Computed values

WC predicts that P14SnZn (space group Pnma) (-3% uniaxial strain along [010]) has a uniaxial stress, positive in tension of -5.096 GPa.

optB88-vdW gives CuInSn6 (space group R-3) (-3.6% uniaxial strain along [1-100]) a uniaxial stress, positive in tension of 0.340 GPa.

DFT (r2SCAN) gives Au4Ca5Mg (space group P4/mmm) (-2.4% uniaxial strain along [001]) a uniaxial stress, positive in tension of -0.975 GPa.

LDA+SOC gives ordered LaPd2Ga0.5Al1.5 (space group P-4m2) (-3.6% uniaxial strain along [001]) a uniaxial stress, positive in tension of -2.256 GPa.

MACE-MPA-0 (machine-learned potential) predicts that GeIn2O6Pt (space group R3) (+1.2% uniaxial strain along [0001]) has a uniaxial stress, positive in tension of 1.815 GPa.

DFT (PBEsol) gives FeIr3 (space group Pm-3m) (-1.6% uniaxial strain along [001]) a uniaxial stress, positive in tension of -6.203 GPa.

hybrid DFT (HSE06) gives C24H56BiI9N4 (space group P-1) (-1.5% uniaxial strain along [010]) (remark: doubtful: the cell may not be fully relaxed) a uniaxial stress, positive in tension of -0.010 GPa.

r2SCAN+D3(BJ) predicts that C4H6AuF6N2P (space group Pa-3) (+2% uniaxial strain along [110], other dimensions held) has a uniaxial stress, positive in tension of 0.324 GPa.